DFT results

DFT-r2SCAN gives K2Pd(NO3)4 [P21/c, no. 14] a principal EFG component V_zz at the K site of 2.02 ×10²¹ V/m², a K-site field-gradient asymmetry parameter of 0.81, a K NQCC (absolute value) of 2.94 MHz and a highest zero-field quadrupole resonance frequency of the K nuclei of 1.62 MHz.
r2SCAN+rVV10 predicts that Sn2TeS3 [C2/m] has a principal EFG component V_zz at the Te site of -3.56 ×10²¹ V/m² and a Te-site field-gradient asymmetry parameter of 0.41.
DFT-r2SCAN predicts that palladium phosphide (Pd5P) [C2/m, no. 12] has a principal EFG component V_zz at the P site of -1.78 ×10²¹ V/m² and a P-site field-gradient asymmetry parameter of 0.60.
r2SCAN+rVV10 gives Ra2Sr2Sb2O [I4/mmm] a principal EFG component V_zz at the Ra site of 0.184 ×10²¹ V/m², a Ra-site field-gradient asymmetry parameter of 0.00, a principal EFG component V_zz at the Sr site of -8.84 ×10²¹ V/m², a Sr-site field-gradient asymmetry parameter of 0.01, a Sr NQCC (absolute value) of 65.2 MHz and a highest zero-field quadrupole resonance frequency of the Sr nuclei of 10.9 MHz.
DFT-r2SCAN gives titanium tantalum boride (TiTaB2) [Amm2, no. 38] a principal EFG component V_zz at the Ti site of 1.49 ×10²¹ V/m², a Ti-site field-gradient asymmetry parameter of 0.67, a Ti NQCC (absolute value) of 8.87 MHz, a highest zero-field quadrupole resonance frequency of the Ti nuclei of 1.81 MHz, a principal EFG component V_zz at the Ta site of -8.84 ×10²¹ V/m² and a Ta-site field-gradient asymmetry parameter of 0.97.
r2SCAN+rVV10 predicts that K2C6O4Br2·2H2O [P21/c, no. 14] has a principal EFG component V_zz at the K site of 1.54 ×10²¹ V/m², a K-site field-gradient asymmetry parameter of 0.67, a K NQCC (absolute value) of 2.24 MHz, a highest zero-field quadrupole resonance frequency of the K nuclei of 1.20 MHz, a principal EFG component V_zz at the Br site of 73.9 ×10²¹ V/m² and a Br-site field-gradient asymmetry parameter of 0.06.
r2SCAN+rVV10 predicts that BiSn3S6 [P21/m] has a principal EFG component V_zz at the Bi site of 14.1 ×10²¹ V/m², a Bi-site field-gradient asymmetry parameter of 0.27, a Bi NQCC (absolute value) of 144 MHz and a highest zero-field quadrupole resonance frequency of the Bi nuclei of 23.8 MHz.
DFT-r2SCAN predicts that Mg2Rh5SiB2 [P4/mbm] has a principal EFG component V_zz at the Mg site of 0.76 ×10²¹ V/m², a Mg-site field-gradient asymmetry parameter of 0.56, a Mg NQCC (absolute value) of 3.67 MHz, a highest zero-field quadrupole resonance frequency of the Mg nuclei of 1.04 MHz, a principal EFG component V_zz at the Si site of 3.49 ×10²¹ V/m² and a Si-site field-gradient asymmetry parameter of 0.00.